First-principles data

We ran DFT-PBEsol on H_i× in Mg3Pd2Ag3 (#189) (24-atom host supercell, chemical potentials taken from the elemental phases) and found that its formation energy is 0.05 eV.
When Sr substituting for Cs (next to 1 Bi, 4 Cs, 3 Rb and 3 Sb) in Cs4Rb2SbBi (P-6m2) (1 in 16) is calculated with DFT-HSE06 (remark: doubtful: it includes the strain energy of another functional's geometry), the substitution energy is 0.22 eV.
When a neutral H interstitial in Sc6MnAs2 (P-62m) (27-atom cell, from the pure elements) is calculated with r2SCAN+rVV10, the formation energy is -0.73 eV.
We ran DFT-PBEsol on Y3RhGa3Si2 (#157) and found that its density of states within about 0.4 eV of the Fermi level is 0.312 states/eV per atom.
We ran DFT-r2SCAN on the (11-20) surface of ordered Mg0.25Hg0.25Zn0.5S (#160) (3.9 Å thick layer) and found that its electron affinity is 3.48 eV.
When As substituting for P in Ba2ScP2 (C2/c) (1 in 12) is calculated with DFT-HSE06, the substitution energy is -0.07 eV.
When S_N (site 1 of 3) in ordered Zr0.125Ti0.875N (#65) (1 in every 16 substituted) is calculated with DFT-r2SCAN, the lattice constant a is 6.128 Å, the lattice constant b is 8.680 Å, the lattice constant c is 6.126 Å, the mean distance from the doped site to its 6 nearest neighbours is 2.371 Å and the change in volume per atom is 3.548 %.
When V_Ag× (next to 2 O) in Ag2In2SO3 (#6) (32 atoms/cell) is calculated with BEEF-vdW, the calculated gap between filled and empty levels is 0.000 eV.
We ran SevenNet-l3i5 (machine-learned potential) on Zr_Ta in ordered Ta0.5Nb0.5NiAl2 (#8) (1 in every 4 substituted) and found that its substitution energy is -0.29 eV.
We ran DFT-HSE06 on O_N in Ti7GaN2 (#225) (1 in every 8 substituted) (remark: doubtful: it includes the strain energy of another functional's geometry) and found that its substitution energy is -1.64 eV.
When SrTaIr (#129) is calculated with DFT-r2SCAN, the lattice constant a is 4.522 Å, the lattice constant c is 7.542 Å, the density is 9.921 g/cm³, the mean distance to the nearest neighbour is 2.878 Å and the shortest distance between two atoms is 2.573 Å.
We ran v2-sregTM on an atomically thin sheet of MoReS3Se (#10) (1 monolayer) and found that its density of states within about 0.2 eV of the Fermi level is 0.526 states/eV per atom.
We ran HSEsol+SOC on the (11-20) surface of BaNiGe2 (#166) (8.1 Å thick layer) and found that its calculated band gap is 0.00 eV.
When RbAgS3 (#15) is calculated with DFT-r2SCAN, the calculated smallest direct gap is 1.759 eV.
We ran DFT-r2SCAN on V_N× (next to 2 Al, 1 In and 3 Sc) in Sc4InAlN6 (#6) (24 atoms/cell) and found that its mean outward shift of the defect site's first shell of neighbours is 0.048 Å and its largest shift of a host atom is 0.378 Å.
When the (100) surface of HfTi2O (#65) (6.9 Å thick layer) is calculated with SevenNet-l3i5 (machine-learned potential), the surface energy is 0.94 J/m².